Crystal & Space group & Functional & Result \\
\hline
Be2Zn2TeSe3 & C2 & GGA-PBEsol & hole mass (harmonic mean over directions) 0.294 m_e; shear modulus (Hill average) 36.95 GPa; Young's modulus (Hill average) 93.61 GPa; highest zone-centre vibration of the computed cell 507.9 cm⁻¹; energy of mixing from BeZnTe2 and BeZnSe2 in the I-42d structure 17.33 meV/atom; Poisson's ratio (Hill average) 0.267 \\
tetragonal MgCd₂Zn₂Te₅ & No. 119 & mBJ & hole mass (harmonic mean over directions) 0.388 m_e \\